Calculated properties

Formula; System; Functional; Remark; Result
a-Si2N2O whose surface holds 1.7 NH2, 3.4 OH and 3.4 NH per nm²; "O atom (in CO; bonded to C; accepting an H bond from N) of reacted CO (turned into CH2NO (with NH2 from the slab, on Si)), at a coverage of 0.85/nm²"; PBEsol ΔSCF on r²SCAN+rVV10 geometries; "not checked against measurements; one small patch, and a learned potential made the glass; the surface is metastable, as it has a lower form; other products may be lower"; core-level O 1s binding-energy shift (relative to O bonded to C in gaseous CO) -6.46 eV
bilayer of a-Al2O3 on top of a-InGaZn4O7; "O atom (bonded to 1 Al at 1.81 Å, 1 Ga at 1.92 Å and 2 Zn at 1.96 to 2.26 Å; 2.8 Å from the defect's centre; 0.3 Å into the amorphous Al2O3 from the interface) at an O vacancy with added N (charge -1; 0.9 Å into the amorphous InGaZn4O7 from the interface) in a stack"; HSE06 ΔSCF; "atoms' shifts narrowly missed their lab check; one small model of the interface"; core-level O 1s binding-energy shift (relative to the same atom without the defect) -0.96 eV
amorphous InGaZnO4 (cooled at 3 K/ps); "O atom (neighbours Ga at 1.82 Å (which has 4 O), Ga at 1.88 Å (4 O), In at 2.22 Å (6 O); 1.54 Å from the defect) at an O vacancy with one H 4.4 Å away (charge +1; as H on metal; the missing O was bonded to 2 Ga and 1 Zn; the metals nearest to the vacant site are Ga at 1.8 Å, Ga at 2.0 Å, Zn at 2.7 Å, Zn at 2.9 Å and Zn at 3.2 Å)"; LAK ΔSCF on r²SCAN geometries; "not checked against measurements; a learned potential made the glass; without the cell's charged background, about 0.2 eV higher per unit of positive charge"; core-level O 1s binding-energy shift (relative to its element's mean in the defect-free film) 0.62 eV
Cl/Si0.5Ge0.5(100)-(2×1) with two Cl per dimer, one on each atom; "O atom (bonded to O, and to Si of the surface; O-O 1.51 Å, O-surface Si 1.66 Å) of intact adsorbed O2, at a coverage of 0.82/nm²"; PBEsol ΔSCF on r²SCAN+rVV10 geometries; "not checked against measurements; one random arrangement of the alloy; at best metastable, as a reacted form is lower; a bond of the surface opens; less sure, as electrons probably drifted into a level that the hole pulls down"; core-level O 1s binding-energy shift (relative to O bonded to 2 H in gaseous H2O) -2.32 eV